Computed values

Task: estimate the rev-vdW-DF2 result for CH3CH(CH3)NCCH3(a) → CH3C(CH3)NCCH3(a) + H(a) on the Si-terminated (111) face of CoSi2 (remark: not checked against measurements).
Answer: reaction energy (each species adsorbed separately) 0.60 eV

Q: What does rev-vdW-DF2//r²SCAN+rVV10 give for the reaction Cl* + H* → HCl(g) (recombinative desorption) at the two atoms of one dimer (Si-Cl and Si-H) on otherwise H-covered Si(001)-2×1, calculated in a cell of four dimers (cell cross-section 1.18 nm² parallel to the surface) (remark: not checked against measurements)?
A: The reaction energy (to the separated products) is 2.82 eV.

Q: What does optB88-vdW//r²SCAN+rVV10 give for the reaction FC6H4NH2 → C6H5FN* + H* (by N-H scission) on bare Cu(111) (0.88 nm² cell) (remark: not checked against measurements)?
A: The reaction energy (from the separated reactants to the adsorbed products, with the surface annealed) is -0.32 eV.

Task: estimate the optB88-vdW//r²SCAN+rVV10 result for the reaction Mo(MeCp)(CO)2(NO) → Mo(MeCp)(CO)(NO)* + CO (Mo(MeCp)(CO)2(NO) = dicarbonyl(methylcyclopentadienyl)(nitrosyl)molybdenum) on TiN(111), with a full layer of O in the places of the next N, and H on one O in three (0.93 nm² cell) (remark: not checked against measurements).
Answer: reaction energy (from the separated reactants to the adsorbed products) 0.18 eV, reaction energy (from the separated reactants to the separated products) 0.50 eV, reaction energy (from the separated reactants to the separated products, with the surface annealed) 0.38 eV and desorption energy of the gaseous product 0.32 eV

Task: estimate the r²SCAN on r²SCAN+rVV10 geometries result for the reaction Si-O + H2O → Si-OH + H-O of one molecule with one Si-O bond in a-SiO2 (attack on the Si of an SiO4 unit at one 1.61 Å bond chosen for a low saddle point, leaving O shared by 2 Si with a bridging angle of 132°) (remark: the same calculation in r2SCAN+rVV10 missed its lab check on reaction energies; a learned potential made the glass).
Answer: reaction energy (from the free gas and the empty glass, negative if favourable) -0.29 eV

Q: What does r²SCAN+rVV10//rev-vdW-DF2 give for the reaction Ni(Me-amd)* → Ni(CH3NC(CH3)NCH2)* + H* on Ni/Si-terminated NiSi(111) (Me-amd: N,N'-dimethylacetamidinate) (remark: this method puts whole depositions too far uphill)?
A: The reaction energy (each species adsorbed separately) is -0.54 eV.

Q: What does RPBE//rev-vdW-DF2 give for NH* + O* → OH* + N* on Rh(211) (remark: not checked against measurements)?
A: The reaction energy (each species adsorbed separately) is -0.24 eV.

Task: estimate the rev-vdW-DF2//r²SCAN+rVV10 result for the reaction O-H* + Hf(NMe2)4 → O-Hf(NMe2)3* + HNMe2 (Hf(NMe2)4 = tetrakis(dimethylamido)hafnium) at a full inhibitor layer of acetic acid (bound by AcOH + OH* → C2H3O2* + H2O; 3.9 per nm²), less one molecule per cell, on amorphous Ta2O5 surface bearing 4.7 OH groups per nm² (cell footprint 1.27 nm²) (remark: not checked against measurements; one patch of a glass that a learned potential made; the separated products may be too high; the slab has a lower form).
Answer: reaction energy (from the separated reactants to the separated products) -1.46 eV

Task: estimate the r²SCAN+rVV10//rev-vdW-DF2 result for the reaction Ir(cod)* → Ir* + cod* on Al/Ir-terminated IrAl(110) (cod: 1,5-cyclooctadiene) (remark: this method puts whole depositions too far uphill).
Answer: reaction energy (each species adsorbed separately) 1.27 eV

Q: What does r²SCAN+rVV10//rev-vdW-DF2 give for the reaction SiH2F* → SiH2* + F* on Co/Si-terminated CoSi(100) (remark: not checked against measurements; the slab's lower magnetic state isn't used)?
A: The reaction energy (each species adsorbed separately) is 0.30 eV.

Q: What does rev-vdW-DF2 give for the surface reaction Al(CH3)2ClI* + TiI3* → Ti(CH3)I3* + Al(CH3)ClI* on the Al-terminated γ-TiAl(110) surface (remark: this method puts whole depositions too far uphill)?
A: The reaction energy (each species adsorbed separately) is -0.40 eV.

Q: What does RPBE//rev-vdW-DF2 give for the reaction Ni(Me-amd)* + O* → Ni* + CH3NC(CH3)(O)NCH3* on Ni(111) (Me-amd: N,N'-dimethylacetamidinate) (remark: this method puts whole depositions too far uphill)?
A: The reaction energy (each species adsorbed separately) is 1.62 eV.

Task: estimate the r²SCAN+rVV10 result for the etch step (*Ge)(*GeCl)(*Si)SiCl → the surface without it + SiCl2(g) (SiCl2 leaving, with its neighbour's Cl) on Si0.5Ge0.5(100)-(2×1), with one Cl on each dimer atom (1.22 nm² cell) (remark: not checked against measurements; one random arrangement of the alloy).
Answer: reaction energy (to the separated products, at the best site found) 4.48 eV

Task: estimate the RPBE//rev-vdW-DF2 result for CHOH* → CH* + OH* on Ir(111) (remark: not checked against measurements).
Answer: reaction energy (each species adsorbed separately) -0.06 eV

Q: What does rev-vdW-DF2//r²SCAN+rVV10 give for the reaction O-H* + HfCl4 → O-HfCl3* + HCl on hydroxylated hexagonal La2O3(0001), with 10.0 OH per nm² (1.20 nm² cell) (remark: not checked against measurements; other bonds change too; the slab has a lower form; the surface has many forms, and lower ones may exist)?
A: The reaction energy (from the separated reactants to the adsorbed products) is -2.33 eV, the reaction energy (from the separated reactants to the separated products) is -1.85 eV and the desorption energy of the gaseous product is 0.48 eV.

Task: estimate the r²SCAN+rVV10//rev-vdW-DF2 result for the H-transfer step from adsorbed CH3NH to the Mo(110) surface, CH3NH* → CH3N* + H* (remark: not checked against measurements).
Answer: reaction energy (each species adsorbed separately) -1.12 eV